{"compound": "trigonal Ta₄CN", "space_group": "P3̄, #147", "method": "PBE+rVV10L", "remark": "doubtful: it includes the strain energy of another functional's geometry", "E − E(P31m ordering) [meV per atom]": -5.666}